According to DFT (PBEsol), BaIr(11-20) [No. 166] (4.4 Å film) has a mean NN distance of 2.708 Å, a film thickness measured between the outermost atomic centers of 2.107 Å and a minimum atomic pair distance r_min of 2.385 Å. According to r2SCAN meta-GGA, O substituting for N (site 1 of 6) in In5Al3N8 [Pm] (1 in 16) has a cell parameter a of 5.422 Å, a lattice parameter b of 6.738 Å, a lattice parameter c of 5.912 Å, an average distance from the impurity site to the 4 nearest atoms of 2.170 Å and a ΔV/V (per-atom volumes) of 0.628 %. According to HSE06 hybrid DFT, neutral In(Mg) in MgIn2GeO6 [No. 146] (40-atom cell, from the pure elements) (remark: doubtful: it includes the strain energy of another functional's geometry) has an E_form of 4.5 eV. At the r2SCAN meta-GGA level, neutral V(In) (site 1 of 2) in Mg7In4Sn [No. 164] (48-atom cell, from the pure elements) (remark: doubtful) shows an E_form of 1.1 eV. According to r2SCAN meta-GGA, neutral Cr(Ti) (site 3 of 4) in WTi8CrC10 [No. 12] (40-atom cell) has a mean density of states in a window of roughly ±0.4 eV centred on EF of 0.248 states/eV per atom, a spin polarisation of the electronic states near the Fermi level of 19.17 %, a total magnetization of the cell of 6.523 μ_B and a maximum local spin moment of 2.133 μ_B. According to HSE06 hybrid DFT, the (10-11) surface of MgZn2N2 [P-3m1] (10.2 Å film) has a surface energy per unit area of 1.0 J/m². According to AM05, a neutral Ge vacancy (site 3 of 3) in IrGe2 [C2/m] (36-atom cell) has a mean density of states in a window of roughly ±0.4 eV centred on EF of 0.413 states/eV per atom. At the rev-vdW-DF2 level, Hf4TaNbSe6Te6 [No. 1] shows a mean density of states in a window of roughly ±0.4 eV centred on EF of 0.413 states/eV per atom. According to r2SCAN meta-GGA, the (010) surface of CuHg2InSe4 [Cm] (8.4 Å film) has an ionization energy of 5.2 eV. At the r2SCAN-L level, a neutral In vacancy (site 3 of 4) in In4Ga2AlAs7 [R3m] (56-atom cell) shows a calculated energy of the lowest unoccupied state relative to the highest occupied state of 0.000 eV. According to HISS, ZrV4Ru5 [No. 123] has a mean density of states in a window of roughly ±0.4 eV centred on EF of 0.699 states/eV per atom. At the SevenNet-l3i5 (machine-learned potential) level, the (100) surface of LaRhSiN [P4/nmm] (7.9 Å film) shows a surface energy per unit area of 1.0 J/m². At the r2SCAN+D3(BJ) level, K2HOCl(010) [No. 11] (8.3 Å film) shows an ionization energy of 5.0 eV. At the TM level, LaSn(001) [No. 63] (8.8 Å film) shows an E_vac − EF of 3.0 eV. At the WC level, a (0001) surface slab of Fe2Co3 (about 8 Å thick ({111} on the underlying cubic axes), with Mn for the outermost Co) shows a magnetic moment of 2.4 μB/atom. At the r2SCAN meta-GGA level, La2GaAl5(010) [No. 38] (9.9 Å film) shows a mean NN distance of 2.825 Å, a film thickness measured between the outermost atomic centers of 9.292 Å and a minimum atomic pair distance r_min of 2.693 Å. At the HSE06 hybrid DFT level, a (100) surface slab of BaAu4As2 (about 12 Å thick (on the ordered crystal's own axes), with Ag for the outermost Au) shows a mean density of states in a window of roughly ±0.2 eV centred on EF of 0.122 states/eV per atom. According to DFT (PBEsol), a neutral Fe vacancy in Fe2CoSnN [P4/mmm] (30-atom cell) (remark: doubtful: the average over energy may be far from the value at the Fermi level itself, and can even change the other way) has a mean density of states in a window of roughly ±0.4 eV centred on EF of 0.914 states/eV per atom. At the r2SCAN meta-GGA level, La5In3 [No. 140] shows a mean density of states in a window of roughly ±0.4 eV centred on EF of 1.016 states/eV per atom. At the HSE06 hybrid DFT level, the (110) surface of Al2GeSe [I-42d] (10.1 Å film) shows a calculated band gap Eg of 1.1 eV. According to HSEsol, PtAu(100) [No. 65] (6.9 Å film) has a calculated band gap Eg of 0.0 eV. As measured, bulk Au0.5Pt0.5 (alloy) has a band gap of 0 eV (metallic, no gap). At the r2SCAN meta-GGA level, neutral V(Ti) (next to 1 Al, 8 Ru and 5 Ti) in Ti5Ru8Al3 [No. 10] (32-atom cell, from the pure elements) shows an E_form of 5.2 eV. At the HSE06 hybrid DFT level, Sr4Ti4O11 [No. 25] shows a calculated band gap Eg of 0.0 eV. At the r2SCAN+D3(BJ) level, an isolated sheet of GeSbSe [No. 12] (2 layers) shows an electron affinity (EA) of 4.3 eV. According to EAM (force field), Ti2Co2Pd(101) [No. 127] (7.9 Å film) has a surface energy per unit area of 1.6 J/m². According to DFT (PBEsol), Cd(In) in Heusler TmPd2In (12.5% Cd) has a cell parameter a of 6.666 Å, an average distance from the impurity site to the 8 nearest atoms of 2.908 Å and a ΔV/V (per-atom volumes) of -0.131 %. At the SevenNet-l3i5 (machine-learned potential) level, HgAl3GaSb4Te [No. 6] shows a heat of formation of -0.2 eV atom⁻¹. According to DFT (PBEsol), Pb(Sb) in Cs3SbTe3 [No. 160] (1 in 4) has a calculated largest Eg near the Fermi energy of 0.807 eV and a calculated energy of the lowest unoccupied state relative to the highest occupied state of 0.024 eV. At the DFT (PBEsol) level, Fe5CoPt4(110) [No. 47] (6.5 Å film) shows a magnetic moment of 1.8 μB/atom. At the r2SCAN+D4 level, a neutral N interstitial in Ba2ZnNAs [P21/m] (30-atom cell) shows a total magnetization of the cell of 1 μ_B and a maximum local spin moment of 0.217 μ_B. At the r2SCAN meta-GGA level, Pt2Ni8Ga(100) [No. 12] (12.3 Å film) shows an E_vac − EF of 4.9 eV. According to DFT (PBEsol), Ta2NbN3 [No. 194] has a mean density of states in a window of roughly ±0.4 eV centred on EF of 0.273 states/eV per atom.